Computed values

Crystal & Symmetry & Case & Method & Remark & Result \\
\hline
In₃AlAs₄ & R3m, no. 160 & +0.8% [112̄0] uniaxial strain & PET-OMat-S+D3(BJ) (machine-learned potential) & - & lowest optical-branch frequency at the BZ center (negative for an imaginary mode) 34.08 cm⁻¹ \\
Mg₂W₃O₈ & P6₃mc, no. 186 & - & r2SCAN & doubtful: the cells may differ in a second way, such as a distortion that only some of them made, so their differences needn't come from the stated change & V/N 11.5 Å³/atom \\
Ga5Al3Sb8 & P3m1 & - & r2SCAN & - & directional harmonic mean hole mass ⟨1/m_h*⟩⁻¹ 0.121 m_0 \\
ZrHfNbN₃ & P3m1, no. 156 & (0001) in-plane biaxial strain of -0.75% & rev-vdW-DF2 & - & V/N 11.4 Å³/atom \\
ScGa₂Al₂N₅ & R3m, no. 160 & under biaxial strain of +1% in the (0001) plane, other dimensions fixed & HSE06 & - & calculated energy gap 3.66 eV \\
MgNbGa₂ & P4/mmm, no. 123 & - & MACE-MPA-0 (machine-learned potential) & without LO-TO splitting & top zone-centre optical mode 295 cm⁻¹ \\
Ti₃Mn & Immm, no. 71 & - & PET-OMAD-S (machine-learned potential) & - & V/N 14.6 Å³/atom \\
Hf₆ZrTiRh₄ & I4mm, no. 107 & - & PET-MAD-S 1.6 (machine-learned potential) & - & formation energy -0.62 eV/atom \\
LaLu₂NO₂ & P3̄m1, no. 164 & - & PBEsol & - & compression modulus 159 GPa \\
perfluoroethylene & P2₁/c, no. 14 & - & r²SCAN+rVV10 & - & calculated energy gap 5.47 eV \\
AuInSn & P4/nmm, no. 129 & - & LDA & - & DOS near E_F (about ±0.2 eV) 0.387 states/eV per atom \\
AgNi & Pm3̄m, no. 221 & - & LDA & without LO-TO splitting & top zone-centre optical mode 233 cm⁻¹ \\